FePd4In5 intermetallic (P4/mmm) | DFT-LDA | density of states within about 0.2 eV of the Fermi level: 0.604 states/eV per atom | spin polarisation near the Fermi level: -40.60 % | largest spin moment on one atom: 1.907 μB
Zr2Ti2Zn intermetallic (Cmmm) | r2SCAN meta-GGA | density of states within about 0.2 eV of the Fermi level: 1.150 states/eV per atom | shear modulus (Hill average): 36.49 GPa | Young's modulus (Hill average): 97.80 GPa | Poisson's ratio (Hill average): 0.340 | longitudinal speed of sound in a polycrystal: 5.014 km/s | transverse speed of sound in a polycrystal: 2.468 km/s
WNi4Al3 intermetallic (I4/mmm), [001] axis strained uniaxially by +1% | DFT (PBEsol) | density of states within about 0.2 eV of the Fermi level: 0.546 states/eV per atom | energy relative to the unstrained cell: 0.530 meV/atom | uniaxial stress, positive in tension: 1.176 GPa
Co2Cu7 intermetallic (P-31m) | r2SCAN meta-GGA | density of states within about 0.2 eV of the Fermi level: 0.410 states/eV per atom | spin polarisation near the Fermi level: -30.59 % | largest spin moment on one atom: 1.845 μB
AuInSn intermetallic (C2/m) | HSE06 hybrid DFT | density of states within about 0.2 eV of the Fermi level: 0.406 states/eV per atom
YPdAl5 intermetallic (P4/mmm), +1% strain along [100], no Poisson relaxation | r²SCAN+D3(BJ)-ATM | density of states within about 0.2 eV of the Fermi level: 0.286 states/eV per atom | energy relative to the unstrained cell: 1.162 meV/atom | uniaxial stress, positive in tension: 2.049 GPa
titanium tin nitride (Ti3Sn2N5) (C2/m), under biaxial strain of -1% in the (010) plane | r2SCAN meta-GGA | density of states within about 0.2 eV of the Fermi level: 0.441 states/eV per atom | energy relative to the unstrained cell: 2.027 meV/atom | mean in-plane stress, positive in tension: -2.743 GPa
YRu2GeP (I4mm) | DFT-LDA | density of states within about 0.2 eV of the Fermi level: 0.349 states/eV per atom
Ti4AlC2Se (P-6m2) | OFR2 | density of states within about 0.2 eV of the Fermi level: 0.264 states/eV per atom
Y4Au3Zn (P4/mmm), -3% biaxial strain in the (001) plane, other dimensions held | HSE06 hybrid DFT | density of states within about 0.2 eV of the Fermi level: 0.455 states/eV per atom | energy relative to the unstrained cell: 26.65 meV/atom | mean in-plane stress, positive in tension: -6.500 GPa
yttrium cobalt nickel silicide (Y2CoNi4Si3) (P-4m2), at 6 gigapascals | DFT (PBEsol) | density of states within about 0.2 eV of the Fermi level: 0.824 states/eV per atom | spin polarisation near the Fermi level: -20.03 % | largest spin moment on one atom: 1.396 μB | magnetocrystalline anisotropy (positive for an easy axis): -0.039 meV/atom | magnetocrystalline anisotropy per volume (positive for an easy axis): -0.452 MJ/m³ | orbital moment of the most magnetic element: 0.096 μB
Ni4Au5 intermetallic (I4/mmm) | r2SCAN meta-GGA | density of states within about 0.2 eV of the Fermi level: 1.006 states/eV per atom | largest spin moment on one atom: 0.518 μB
Zr4AlSiC2 (P-6m2) | DFT (PBEsol) | density of states within about 0.2 eV of the Fermi level: 0.379 states/eV per atom
Ta4FeIr3 intermetallic (I4/mmm) | r2SCAN meta-GGA | density of states within about 0.2 eV of the Fermi level: 0.851 states/eV per atom | shear modulus (Hill average): 81.46 GPa | Young's modulus (Hill average): 222.8 GPa | elastic constant C11: 336.4 GPa | elastic constant C12: 261.9 GPa | elastic constant C13: 220.7 GPa
Heusler Ni2VAl | r²SCAN+SOC | density of states within about 0.2 eV of the Fermi level: 0.813 states/eV per atom
Nb5Te2 (I4/mmm), +2% biaxial strain in the (001) plane | MS0 | density of states within about 0.2 eV of the Fermi level: 0.849 states/eV per atom
zirconium titanium arsenide (Zr3TiAs4) (P3m1), at 7.5 gigapascals | optB88-vdW | density of states within about 0.2 eV of the Fermi level: 0.340 states/eV per atom
CoNiW2P4 (P-3m1), +1.5% shear strain between [0001] and [1-100] | DFT (PBEsol) | density of states within about 0.2 eV of the Fermi level: 0.317 states/eV per atom | energy relative to the unstrained cell: 1.585 meV/atom | shear stress: 2.607 GPa
Co2AgNi2Al5 intermetallic (Amm2) | MS1 | density of states within about 0.2 eV of the Fermi level: 0.357 states/eV per atom | spin polarisation near the Fermi level: -5.07 % | largest spin moment on one atom: 0.980 μB
barium platinum nickel antimonide (Ba2PtNiSb2) (P-6m2) | HSEsol | density of states within about 0.2 eV of the Fermi level: 0.584 states/eV per atom | spin polarisation near the Fermi level: -29.38 % | largest spin moment on one atom: 0.090 μB
TiNi3Al5 intermetallic (Imm2) | DFT (PBEsol) | density of states within about 0.2 eV of the Fermi level: 0.581 states/eV per atom
hafnium niobium oxide (HfNbO4) (I-4m2) | r2SCAN meta-GGA | density of states within about 0.2 eV of the Fermi level: 0.841 states/eV per atom
NbAlCo (P63/mmc) | r2SCAN meta-GGA | density of states within about 0.2 eV of the Fermi level: 0.448 states/eV per atom | shear modulus (Hill average): 69.62 GPa | Young's modulus (Hill average): 186.2 GPa | elastic constant C11: 293.4 GPa | elastic constant C12: 201.2 GPa | elastic constant C13: 99.07 GPa
iron nickel germanide (FeNi2Ge) (Fm-3m) | PBEsol+SOC | density of states within about 0.2 eV of the Fermi level: 0.865 states/eV per atom | largest spin moment on one atom: 2.721 μB | largest orbital moment on one atom, in size: 0.055 μB